First-principles data

hydroxylated alpha-phase Al2O3 (0001) with 15.3 × 10¹⁴ bridging OH groups per cm², surface O atom (bonded to 2 Al, and to Ti of the adsorbate; level with the adsorbate-free surface's top heavy atom; one of 3 alike) beside the adsorbed product of the step O-H* + (O)2TiCl2* → (O)3TiCl* + HCl (earlier: TiCl4 binds at O-H and loses Cl as HCl, then the grafted group loses Cl as HCl to another O-H), at a coverage of 0.73/nm²; r2SCAN ΔSCF on r2SCAN+rVV10 geometries (remark: its lab check passed, but had no case like this; the product may have lower forms); O 1s binding energy (referenced to the vacuum level of the adsorbate-free surface, calibrated to one measured line): 534.46 eV; binding energy offset of the oxygen 1s photoemission peak from the substrate's own peak: 0.22 eV; O 1s CLS in the initial-state approximation, relative to the substrate peak: 0.57 eV; final-state term of ΔE_B(O 1s) relative to the substrate peak: -0.35 eV
α-cristobalite SiO2(101) with 4.9 single silanols per nm², surface O atom (bonded to Si, and to Mo of the adsorbate; 0.2 Å below the adsorbate-free surface's top heavy atom) beside the adsorbed product of the step O-Mo(NtBu)2(NMe2)* + H2O → O-Mo(NtBu)(NHtBu)(NMe2)(OH)* (earlier: Mo(NtBu)2(NMe2)2 binds at O-H and loses NMe2 as HNMe2), coverage 0.61 per nm²; r2SCAN ΔSCF on r2SCAN+rVV10 geometries (remark: its lab check passed, but had no case like this; the product may have lower forms); O 1s binding energy (referenced to the vacuum level of the adsorbate-free surface, calibrated to one measured line): 536.63 eV; binding energy offset of the oxygen 1s photoemission peak from the substrate's own peak: -1.34 eV; O 1s CLS in the initial-state approximation, relative to the substrate peak: -0.32 eV; final-state term of ΔE_B(O 1s) relative to the substrate peak: -1.02 eV
surface-hydroxylated m-HfO2(-111) (2.3 OH_t and 2.3 OH_br per nm²), surface O atom (bonded to 3 Hf, and to Ge of the adsorbate; 1.0 Å below the adsorbate-free surface's top heavy atom) beside intact adsorbed GeCl4, at a coverage of 0.76/nm²; r2SCAN ΔSCF on r2SCAN+rVV10 geometries (remark: its lab check passed, but had no case like this; at best metastable, as a reacted form is lower); O 1s binding energy (referenced to the vacuum level of the adsorbate-free surface, calibrated to one measured line): 535.58 eV; binding energy offset of the oxygen 1s photoemission peak from the substrate's own peak: 0.37 eV; O 1s CLS in the initial-state approximation, relative to the substrate peak: 0.43 eV; final-state term of ΔE_B(O 1s) relative to the substrate peak: -0.06 eV
clean (010) surface of β-Ga2O3, surface O atom (bonded to 2 Ga, and to Si of the adsorbate; 0.1 Å above the adsorbate-free surface's top heavy atom; O-Ga 1.87 to 2.11 Å, O-adsorbate Si 1.64 Å) beside reacted SiH(NMe2)3 (split into C4H12N2Si (on Ga and O), H (on Ga) and C2H6N (on Ga)), at a coverage of 0.73/nm²; HSE06 ΔSCF on r2SCAN+rVV10 geometries (remark: its lab check passed, but had no case like this; the surface is metastable, as it has a lower form; other products may be lower); O 1s binding energy (referenced to the vacuum level of the adsorbate-free surface, calibrated to one measured line): 537.73 eV; binding energy offset of the oxygen 1s photoemission peak from the substrate's own peak: 1.44 eV